Simulation summary

Q: What does HLE17 give for SnPd₃Sr₄ (Pmm2)?
A: The DOS near EF (about ±0.2 eV) is 0.570 states/eV per atom.

Q: What does DFT-LDA give for Cu₂Ag₂Pt₃ (C2/m)?
A: The DOS near EF (about ±0.2 eV) is 0.500 states/eV per atom.

Q: What does r²SCAN give for ZnRu₄Ta₃ (R-3m)?
A: The DOS near EF (about ±0.2 eV) is 0.523 states/eV per atom, the Voigt–Reuss–Hill shear modulus is 109.4 GPa, the Hill-averaged Young's modulus is 287.7 GPa, the C11 is 411.2 GPa, the C12 is 179.8 GPa and the C13 is 182.7 GPa.

Q: What does SCAN give for RuNbTa₂Zr₂ (C2/m)?
A: The DOS near EF (about ±0.2 eV) is 0.774 states/eV per atom.